DFT results

According to r2SCAN+rVV10 shifted to the HSE06 gap, thallium bismuth scandium selenide (Tl3BiSc2Se6) in C2/m, no. 12 has a calculated excess of the optical onset over the energy gap of 1.19 eV, a threshold energy for direct absorption of 10 per micrometer of 2.44 eV, a 589 nm absorption coefficient due to k-conserving transitions of 1.8 per μm and an ideal solar cell efficiency for a 0.5 μm thick absorber with direct absorption only of 7.2 %.
At the r2SCAN shifted to the HSE06 gap level, cadmium oxyorthosilicate in P4/nmm, no. 129 shows a calculated excess of the optical onset over the energy gap of 0.89 eV, a threshold energy for direct absorption of 10 per micrometer of 3.99 eV, a 589 nm absorption coefficient due to k-conserving transitions of 0.00 per μm and an ideal solar cell efficiency for a 0.5 μm thick absorber with direct absorption only of 1.9 %.